Within r²SCAN-L, a Hf substitutional on U in Heusler UNi2In (1 in every 8 substituted) is found to have a density of states within about 0.4 eV of the Fermi level of 1.461 states/eV per atom.
Within PBE0, a neutral vacant S site (site 3 of 3) in Cd3Hg3S5Te (#8) (supercell size: 36 atoms) is found to have a calculated widest gap near the Fermi level of 2.546 eV and a calculated gap between filled and empty levels of 2.546 eV.
A neutral vacant H site (site 1 of 4) in Cs2NH5 (#8) (32-site supercell, all Δμ = 0 relative to the elemental phases) was studied in AM05, where its formation energy equals 1.2 eV.
Mg2SbAsTe4Br2 (Cm) was studied in AM05 (remark: doubtful), where its mean electron effective mass equals 0.24 m_e.
Within DFT-HSE06, a B substitutional on N in Ti3InN (#166) (1 in every 7 substituted) is found to have a calculated gap between filled and empty levels of 0.000 eV.
Within r²SCAN+rVV10, the (11-20) surface of Sc2SiS (R-3m) (7.4 Å film) is found to have a density of states within about 0.2 eV of the Fermi level of 0.373 states/eV per atom.
Within DFT-r2SCAN, Cu substituting for Pd (11-fold site) in Ca2Pd6Ga (C2/m) (1 in 24) is found to have a lattice constant a of 9.652 Å, a lattice constant b of 5.660 Å, a lattice constant c of 6.104 Å, a mean distance from the doped site to its nearest neighbour of 2.506 Å and a change in volume per atom of -0.511 %.
Cr substituting for V (8-fold site) in MgV4O10 (Amm2) (25% Cr) was studied in DFT (LDA), where its density of states within about 0.4 eV of the Fermi level equals 0.271 states/eV per atom, its spin polarisation near the Fermi level equals 35.83 %, its net spin moment of the cell equals 2.233 μB and its largest spin moment on one atom equals 0.539 μB.
A 2D sheet of Nb2Mo3S7Se3 was studied in MS-PBEl (remark: doubtful), where its ionization energy equals 5.9 eV.
Within DFT-PBEsol, the (100) surface of AcZnAsO (P4/nmm) (8.3 Å film) is found to have an electron affinity of 2.7 eV.
A neutral B interstitial in PdCuSn4 (Fmmm) (24-atom cell, from the pure elements) was studied in DFT-PBEsol (remark: doubtful), where its formation energy equals 2.3 eV.
Within DFT-PBEsol, a (110) film of MgY2Au (about 8 Å thick, with Cu for the outermost Au) (remark: doubtful) is found to have a density of states within about 0.2 eV of the Fermi level of 1.077 states/eV per atom.
Within SG4, Sc5PtAu4 (#123) is found to have a density of states within about 0.4 eV of the Fermi level of 0.818 states/eV per atom.
Within OFR2, a neutral Ta-on-Al antisite in TaFe2Al (#123) (supercell size: 32 atoms) (remark: doubtful: the moment doesn't fit the electron count, so bands are partly filled on this k-mesh) is found to have a net spin moment of the cell of 1.545 μB and a largest spin moment on one atom of 0.170 μB.
an YSeO3F(001) slab (#14) (thickness t = 3.5 Å) was studied in DFT-HSE06, where its mean distance to the nearest neighbour equals 1.786 Å, its distance between the film's outermost nuclei equals 4.298 Å and its shortest distance between two atoms equals 1.661 Å.
a VNiGa(11-20) slab (#194) (thickness t = 6.2 Å) was studied in HSEsol+SOC (remark: doubtful: it includes the strain energy of another functional's geometry), where its surface energy equals 2.2 J/m2.